Calculated properties

| formula | symmetry | system | theory | remark | result |
|---|---|---|---|---|---|
| bare Rh(111) | - | ordered monolayer of the thiol C7H8S (R-SH → RS* + ½ H2, R = benzyl), 4.6 molecules per nm², 2 per cell | optB88-vdW on rev-vdW-DF2 geometries | not checked against measurements; noisy by about 0.05 eV | work function of the uncoated surface 5.47 eV |
| interstitial hydrogen near the interface between Si3N4 and Si(111) | - | bonded to 1 Si (charge +1) or 1 Si (charge -1), 2.4 Å into Si from interface 2 | HISS | one site in one model; a metastable level in HSE06; the same calculation in HSE06 missed its lab check | transition level above valence band of Si (0/-1) 1.37 eV |
| La,H-codoped polar orthorhombic ZrO2 (Pca2₁) with La on 6.25% of cation sites and H on 3.12% of anion sites | - | zero stress, single Zr30La2O62H2 SQS, homogeneous polarization switching via Pbcm, O ions crossing the cation planes | LDA | the same calculation in r2SCAN+rVV10 missed its lab check; real films switch at far lower fields | intrinsic coercive field from the path's steepest slope (forward) 14.4 MV/cm; intrinsic coercive field from the path's steepest slope (backward) 14.4 MV/cm |
| gas-phase dissociative ionization e⁻ + Mo(vtms)(CO)5 → Mo(vtms)(CO)4⁺ + CO + 2 e⁻ | - | vtms: vinyltrimethylsilane | PBE0-D3(BJ)//ωB97X-D3(BJ) | not checked against measurements; a structure keeps a stray imaginary mode | thermochemical threshold energy at 0 K 8.70 eV |
| As dangling bond (backed by two Ga and one As) with added OH near the interface of Al2O3 on As-terminated GaAs(001) | - | site in GaAs, distance to interface 2 = 1.2 Å, lower (001) face with As termination, next to Al2O3 | r2SCAN | one site in one model; one charge is only metastable; a lower structure may be missing; the passivant also bonds to other atoms; the passivant doesn't stay bonded at the defect; the defect moves or rebonds away from this site; a nearby site is lower; a lower state of another sort isn't counted; its depth differs with its charge; the same calculation in HSE06 missed its lab check | transition level above valence band of GaAs (-1/-2) -1.31 eV |
| single Nb atom on freestanding h-BN monolayer with a 21.8° tilt grain boundary of pentagon-heptagon (5-7) pairs containing N-N bonds | - | adsorption site on approach from below | r2SCAN+rVV10 | - | Bader charge of Nb 0.22 e; Hirshfeld moment of Nb 4.33 μB; net spin moment 5 μB; shortest Nb-N distance 2.28 Å |
| gaseous SnMe(NMe2) | - | name: (dimethylamido)(methyl)tin | binary-encounter-Bethe (BEB) theory on G0W0 levels//ωB97X-D3(BJ) | not checked against measurements | electron-impact ionization rate coefficient (Maxwellian electrons, kT = 2 eV) 9.5e-16 m³/s; electron-impact ionization rate coefficient (Maxwellian electrons, kT = 3 eV) 5.8e-15 m³/s; electron-impact ionization rate coefficient (Maxwellian electrons, kT = 5 eV) 3e-14 m³/s; electron-impact ionization rate coefficient (Maxwellian electrons, kT = 10 eV) 1.3e-13 m³/s |
| pristine β-Ga2O3(010) | - | Si atom (in C6H16NSi; bonded to 2 H and N, and to 2 O of the surface) of reacted SiH3(NiPr2) (split into C6H16NSi (on Ga and O) and H (on Ga)), at a coverage of 0.73/nm² | HSE06 ΔSCF on r2SCAN+rVV10 geometries | its lab check passed, but had no case like this; the surface is metastable, as it has a lower form; other products may be lower | core-level Si 2p3/2 binding energy (from the vacuum level of the adsorbate-free surface, calibrated to one measured line) 108.05 eV |
| a-Al2O3-coated a-In3GaZn2O8 | - | O atom (bonded to 2 Al at 1.72 to 1.83 Å and 1 Zn at 1.92 Å; 0.6 Å into the amorphous Al2O3 from the interface) in a stack | HSE06 ΔSCF | atoms' shifts narrowly missed their lab check; one small model of the interface | core-level O 1s binding-energy shift (relative to the mean line inside the amorphous Al2O3) -0.50 eV |
| amorphous indium gallium zinc oxide with an atomic ratio of In:Ga:Zn = 3:2:1 | - | In atom (bonded to 5 O; to 6 O without the defect; 2.42 Å from the defect) at an O vacancy (charge 0; the missing O was bonded to 1 In, 1 Ga and 2 Zn; nearest metals Ga at 1.7 Å, Zn at 2.0 Å, In at 2.4 Å, Zn at 2.5 Å and Ga at 3.2 Å) | r2SCAN | such values missed their lab check, which had only other elements; a learned potential made the glass | quadrupole coupling C_Q of ¹¹⁵In -151 MHz; field-gradient asymmetry η 0.77 |
| amorphous indium gallium zinc oxide with an atomic ratio of In:Ga:Zn = 5:1:3 | - | In atom (bonded to 5 O; to 6 O without the defect; 3.91 Å from the defect) at an O vacancy (charge +2; the missing O was bonded to 3 In and 1 Zn; nearest metals Zn at 2.1 Å, In at 2.5 Å, In at 2.6 Å, In at 2.8 Å and Zn at 3.1 Å) | r2SCAN | not checked against measurements; a learned potential made the glass; includes a lasting rearrangement of the glass; without the cell's charged background, about 0.2 eV higher per unit of positive charge; with the core hole its sign may differ | initial-state In 1s binding-energy shift (relative to its element's mean in the defect-free film) -0.12 eV; initial-state In 1s binding-energy shift (relative to the same atom without the defect) -0.10 eV |
| the aqueous conversion of [GeF2(H2O)] (trigonal pyramidal, singlet) to [GeF2(H2O)2] (seesaw, singlet) | - | balanced by liquid water | r2SCAN-D4/SMD//B3LYP-D4 with no outer waters | not checked against measurements | standard Gibbs energy change at 25 °C 11.9 kJ/mol |
| gaseous CrOCl2 | - | name: dichlorooxochromium | binary-encounter-Bethe (BEB) theory on G0W0 levels//ωB97X-D3(BJ) | not checked against measurements | total electron-impact ionization cross section at 100 eV 11.0 Å²; total electron-impact ionization cross section at 200 eV 9.05 Å²; total electron-impact ionization cross section at 500 eV 5.50 Å²; total electron-impact ionization cross section at 1000 eV 3.38 Å² |
| the gas-phase ligand exchange Ni(Me-amd)2 + AlH3 → NiH(Me-amd) + AlH2(Me-amd) | - | Me-amd: N,N'-dimethylacetamidinate | ωB97M-V//ωB97X-D3(BJ) | - | Eckart tunneling factor at the highest transition state (100 °C, triplet path) 1; Eckart tunneling factor at the highest transition state (200 °C, triplet path) 1; Eckart tunneling factor at the highest transition state (300 °C, triplet path) 1; Eckart tunneling factor at the highest transition state (400 °C, triplet path) 1 |
| clean AlN(10-10) surface with an adsorbed Fe_6 cluster | - | most stable isomer lying flat on the surface | r2SCAN+rVV10 | the flat form isn't level | shortest Fe-Fe distance within the cluster 2.21 Å; shortest distance to a surface N atom 1.90 Å; net Bader charge on the cluster 0.36 e; net Hirshfeld spin moment on the cluster 19.1 μB; adhesion energy against the free cluster frozen in this shape (positive if bound) 9.75 eV |
| a-GaZnO (Ga:Zn = 2:1) | - | Zn atom (neighbours O at 1.91, 2.00 and 2.02 Å; nearest metal Ga at 2.70 Å; 3.17 Å from the defect) at an O vacancy holding one H (charge 0; as H on metal; the missing O was bonded to 2 Ga and 1 Zn; nearest metals Ga at 1.8 Å, Zn at 2.0 Å, Ga at 2.4 Å, Ga at 2.6 Å and Zn at 3.2 Å) | r2SCAN | not checked against measurements; a learned potential made the glass; it may ionize in a larger cell; the isotropic part lacks core polarization; this form is never the stable one in HSE06 | isotropic ⁶⁷Zn hyperfine coupling 156 MHz; principal ⁶⁷Zn hyperfine value (smallest in size) 146 MHz; principal ⁶⁷Zn hyperfine value (middle in size) 150 MHz; principal ⁶⁷Zn hyperfine value (largest in size) 174 MHz |
| pristine β-Si3N4(0001) | - | W atom (in F3W; bonded to 3 F, and to 3 N of the surface) of the adsorbed product of the step WF5* → WF4* + F* (earlier: WF6 dissociates at its bond to F), at a coverage of 0.67/nm² | HSE06 ΔSCF on r2SCAN+rVV10 geometries | its lab check passed, but had no case like this; the surface is metastable, as it has a lower form; its calibration, in a metal, may not carry over; the product may have lower forms; less sure, as electrons probably drifted into a level that the hole pulls down; less sure for a transition metal in a compound | core-level W 4f7/2 binding energy (from the vacuum level of the adsorbate-free surface, calibrated to one measured line) 41.32 eV |
| Sn–O bond cleavage in Sn(OH)2F-OSn(OH)3 (a cluster model of SnO2) by HF2⁻ in aqueous solution | - | 3 added explicit waters, c(etchant) = 1 mol/L, via initial addition of the new group to the metal | ωB97M-V/SMD//B3LYP-D4 | this method missed its lab check; the metal has fewer neighbors than in many solids, so may react far more easily than its film; the metal may hold too few waters; ωB97M-V's barriers on metals are below measured ones; forms with a further bridge, which can be much lower, were left out | gas-phase electronic part of the Gibbs energy barrier at 25 °C 95.8 kJ/mol; continuum solvation part of the Gibbs energy barrier at 25 °C -19.2 kJ/mol; zero-point part of the Gibbs energy barrier at 25 °C 0.3 kJ/mol; thermal enthalpy part of the Gibbs energy barrier at 25 °C -0.5 kJ/mol; entropic (-TΔS) part of the Gibbs energy barrier at 25 °C 1.1 kJ/mol |
| amorphous indium gallium zinc oxide with an atomic ratio of In:Ga:Zn = 1:2:1 | - | In atom (bonded to 5 O and 1 H; to 5 O without the defect; 2.07 Å from the defect) at interstitial H (charge -1; as H on metal; nearest metals Ga at 1.7 Å, In at 2.1 Å, Zn at 3.5 Å, Ga at 3.6 Å and Ga at 3.8 Å) | HSE06 on r2SCAN geometries | such values missed their lab check, which had only other elements; a learned potential made the glass; usually not the lowest form at this charge; includes a lasting rearrangement of the glass | quadrupole coupling C_Q of ¹¹⁵In 416 MHz |
| H-covered Ge(001)-2×1 | - | reaction GeH3SiH3(g) + H* → GeH3* + SiH4(g) (exchange with a surface group; the molecule's Ge atom gives one of its own H atoms to the leaving group, and takes the surface's) at a surface Ge atom, 2.56 nm² cell | r2SCAN+rVV10 | the saddle covers only part of the step | zero-point correction to the activation barrier (from the adsorbed state) -0.05 eV; zero-point correction to the transition-state energy (relative to the separated reactants) -0.02 eV |
| amorphous indium gallium zinc oxide with an atomic ratio of In:Ga:Zn = 2:1:3 | - | O atom (bonded to 2 In and 2 Zn; 3.37 Å from the defect) at an O vacancy holding two H (charge +2; as one H on metal and a hydroxyl; the missing O was bonded to 4 In; nearest metals In at 2.2 Å, In at 2.2 Å, In at 2.5 Å, Zn at 3.0 Å and In at 3.1 Å) | LAK on r2SCAN geometries | such values missed their lab check; a learned potential made the glass; includes a lasting rearrangement of the glass | quadrupole coupling C_Q of ¹⁷O 2.82 MHz |
| a-InGaO (In:Ga = 1:2) | - | O atom (neighbours Ga at 1.82 Å (which has 3 O), Ga at 1.89 Å (5 O), In at 2.10 Å (6 O); 2.7 Å from the defect) at an O vacancy (charge 0; the missing O was bonded to 3 Ga; nearest metals Ga at 1.4 Å, Ga at 1.6 Å, Ga at 2.3 Å, In at 3.2 Å and In at 3.7 Å), broadened by 1 eV, energy scale aligned to the experimental peak of ZnO | r2SCAN with half a core hole | such values missed their lab check; a learned potential made the glass; includes a lasting rearrangement of the glass | onset of the O K-edge absorption (where the cross-section reaches 0.25 Mb) 532.01 eV; centroid of the O K-edge absorption (over 528 to 548 eV) 539.44 eV; peak energy of the O K-edge absorption (the only peak) 539.6 eV |
| corundum (Al2O3) | - | interstitial C (C_i), charge state -2, free-carrier scattering neglected, defect concentration 1 × 10²⁰ cm⁻³, T = 300 K, RTA | HSE06 (partly with r2SCAN force constants) + T-matrix and Boltzmann transport | the same calculation in r2SCAN missed its lab check on dopants that give free carriers; the defect's scattering is probably a little low | phonon frequency (below which 50% of the heat is carried) 4.1 THz; phonon mean free path (below which 50% of the heat is carried) 38 nm |
| GaAl3P4 | P-43m, cubic | substitutional Co impurity at the Ga site (CoGa), ordered alloy, at the chemical-potential limit that minimizes the defect formation energy, μ_Co = -0.53 eV and μ_Ga = -0.54 eV referenced to the elements | r2SCAN with HSE06 band edges | not checked against measurements | formation energy with Fermi level at valence band top (charge +2) 1.80 eV; formation energy with Fermi level at valence band top (charge +1) 1.69 eV; formation energy with Fermi level at valence band top (charge 0) 2.07 eV; formation energy with Fermi level at valence band top (charge -1) 2.74 eV; formation energy with Fermi level at valence band top (charge -2) 5.21 eV; formation energy with Fermi level in mid gap 1.59 eV |
| rutile TiO2 | P4_2/mnm, tetragonal | substitutional Mo impurity at the Ti site (MoTi), charge -1, spin 3/2, about D2h symmetry, nucleus: Ti with 6 O at 1.92 to 2.00 Å, 3.56 Å from the atom with the most spin, mean of 4 alike | DD-PBE0 on HSE06 geometries | hardly checked against measurements for such a metal; much of the isotropic part may be the PAW potential's error; the orbital term is left out, and may be large | isotropic ⁴⁷Ti hyperfine coupling a -0.52 MHz |
| bare (10-10)-oriented ruthenium surface | - | ordered monolayer of the phosphonic acid C8H19O3P (R-PO(OH)2 → RPO3H* + ½ H2, R = octyl), 4.36 × 10¹⁴ molecules/cm², 1 per cell | optB88-vdW on rev-vdW-DF2 geometries | not checked against measurements | reaction energy per molecule (from the uncoated surface and the gas, negative if favourable) -3.36 eV |
| AbC AbC-stacked HfSSe/SnS2 heterobilayer with HfSSe on top, ordered S-Hf-Se from the bottom | - | stacking sequence read from the bottom up, capital letters denote anions, lattice-matched by strain | LDA | not checked against measurements | calculated band gap 0.3 eV |
| SiH3Br adsorbed on Mo/Si-terminated tetragonal MoSi2(110) | - | - | r2SCAN+rVV10//rev-vdW-DF2 | the same calculation in rev-vdW-DF2 missed its lab check | adsorption energy (negative if bound) -1.80 eV; formation energy (against SiH4(g), HBr(g) and H2(g)) -2.58 eV |
| excess W atom dissolved in P-doped SiO2 glass with P:Si of 1:8 | - | charge state q = +3, electron chemical potential at midgap, average over the cells' most stable sites | DD-PBE0 on r2SCAN geometries | not checked against measurements; the glass is a bond-switching model; this method may prefer other sites | solution energy (against a free W atom) -1.00 eV |
| a free-standing (010) film of 6 cation layers cut from polar orthorhombic (Pca21) Hf0.5Zr0.5O2 | - | polar axis c, Hf and Zr in alternate planes, with 3 H2O taken up on each face per 27 Å² cell | r2SCAN on r2SCAN+rVV10 geometries | not checked against measurements | energy relative to the bulk monoclinic (P21/c) phase and free H2O at 0 K -88.5 meV per cation |
| amorphous Ga-Zn oxide (Ga:Zn = 1:2) | - | Zn atom (bonded to 4 O; 2.31 Å from the defect) at interstitial H (charge +1; as a hydroxyl; nearest metals Zn at 2.3 Å, Zn at 2.5 Å, Ga at 2.6 Å, Zn at 2.8 Å and Ga at 2.9 Å) | HSE06 on r2SCAN geometries | such values missed their lab check; a learned potential made the glass; includes a lasting rearrangement of the glass; the sign means little, as η is near 1 | quadrupole coupling C_Q of ⁶⁷Zn -19.1 MHz |
| bare rutile GeO2(110) | - | ordered monolayer of the thiol C8H18S (R-SH → RS* + H*, R = octyl, H* on a surface anion), 4.2 × 10¹⁴ molecules/cm², 3 per cell | BEEF-vdW on rev-vdW-DF2 geometries | not checked against measurements; sensitive to the slab's thickness; not every molecule is bonded to the surface; protons moved, so the layer isn't quite the equation's product | reaction energy per molecule (from the uncoated surface and the gas, negative if favourable) -1.36 eV |